Calculated properties

Calculations on B2 Fe1 Ir5 Sc2 in P4/mbm, tetragonal with DFT (r2SCAN) yield an electronic density of states near the Fermi level (within about 0.4 eV) of 0.269 states/eV per atom, a spin polarisation of the electronic states near the Fermi level of 11.87 % and a maximum spin magnetic moment on a single atom of 3.416 μ_B.
With DFT (PBEsol), we obtain for Mo1 N3 W2 in C2, monoclinic an electronic density of states near the Fermi level (within about 0.4 eV) of 0.530 states/eV per atom.
Calculations on H6 Ir1 Na1 Pb1(110) surface in F-43m, cubic (7.8 Å slab) with DFT (PBEsol) yield a surface energy of 0.28 J m⁻².
With DFT (PBEsol), we obtain for the (110) surface of WCrFeAl in F-43m (8.3 Å film) a net spin moment of 0.49 μB/atom.
With MS-PBEl, we obtain for V substituting for Mn in Cu2Sb-type MnAlGe in P4/nmm (1 in 8) (remark: doubtful: it includes the strain energy of another functional's geometry) a ΔE_sub of -0.06 eV.
Calculations on Ni-site Rh in spinel nickel germanate (site fraction 1/8) with DFT (PBEsol) yield a calculated largest energy gap near the Fermi level of 0.338 eV and a calculated electronic gap between occupied and empty levels of 0.000 eV.
With DFT (r2SCAN), we obtain for O9 Ru1 Sr3 Zr2 in P4/mmm, tetragonal an electronic density of states near the Fermi level (within about 0.4 eV) of 0.134 states/eV per atom and a spin polarisation of the electronic states near the Fermi level of -82.09 %.
With r2SCAN+rVV10, we obtain for the neutral S vacancy in O1 S1 Y1 in Cmce, orthorhombic (36-atom simulation cell, with respect to the elemental phases) a formation energy E_f of 0.33 eV.
With DFT (r2SCAN), we obtain for a neutral La interstitial in F1 H1 La2 Se2 in P-6m2, hexagonal (24-atom simulation cell) a greatest distance moved by any host atom of 1.290 Å.
Calculations on Hf3 Si2 in P4/mbm, tetragonal with r2SCAN+D3(BJ)+SOC yield an electronic density of states near the Fermi level (within about 0.4 eV) of 0.621 states/eV per atom.
With DFT (r2SCAN), we obtain for the (010) surface of PdGaF6 in P-1 (11.2 Å film) a surface energy of 0.44 J m⁻².
With DFT (LDA), we obtain for Zr substituting for Ti (next to 6 N) in Ti8Si2C3N3 in P-3m1 (4.17% Zr) an electronic density of states near the Fermi level (within about 0.4 eV) of 0.329 states/eV per atom.
Calculations on Sn-site Sb in Pb4 S4 Se1 Sn1 in C2, monoclinic (site fraction 1/5) with optB86b-vdW (remark: doubtful: it includes the strain energy of another functional's geometry) yield a ΔE_sub of 1.24 eV.
Calculations on Ag2 C1 Sc2(11-20) surface in R-3m, rhombohedral (9.7 Å slab) with DFT (LDA) yield a work function of 3.34 eV.
With DFT (PBEsol), we obtain for the neutral Ga vacancy in orthorhombic gallium(III) selenide (45-atom supercell, Se-rich conditions) a formation energy E_f of 1.79 eV.
With HISS+SOC, we obtain for ordered Hg0.4Zn0.6S0.8Se0.2(100) surface in I-4m2, tetragonal (5.9 Å slab) an electron affinity of 3.81 eV.
With PBEsol+DMFT, we obtain for ferroelectric lithium niobate in R3c, rhombohedral a largest local d moment surviving at long times in the paramagnet of 0.051 μ_B and a maximum short-time (τ = 0) d-shell moment of 1.359 μ_B.
With HSE03, we obtain for Al1 H6 Pr1(11-20) surface in R-3m, rhombohedral (6.3 Å slab) an IP of 6.02 eV.
Calculations on a neutral Hf interstitial in Hf2 Se3 in P-31c, trigonal (40-atom supercell, Hf-rich conditions) with DFT (PBEsol) yield a formation energy E_f of 0.47 eV.
With HSE12, we obtain for Cd3 S4 Se2 Zn3(100) surface in C2, monoclinic (18.1 Å slab) an electron affinity of 3.82 eV.
Calculations on Fe1 O2 Pt1(11-20) surface in R-3m, rhombohedral (6.9 Å slab) with DFT (r2SCAN) (remark: doubtful) yield an electronic density of states near the Fermi level (within about 0.2 eV) of 0.473 states/eV per atom.
Calculations on Al1 Zn7(100) surface in I4/mmm, tetragonal (9.7 Å slab) with DFT (r2SCAN) yield a work function of 4.49 eV.
Calculations on Hg-site Al in Ag2 Ge1 Hg1 Te4 in I-4, tetragonal (site fraction 1/4) with hybrid DFT (HSE06) yield a calculated largest energy gap near the Fermi level of 0.440 eV and a calculated electronic gap between occupied and empty levels of 0.000 eV.
With PET-MAD-S 1.6 (machine-learned potential), we obtain for the (100) surface of Mg2Zn3Se5 in I-4m2 (6.1 Å film) a surface energy of 0.52 J m⁻².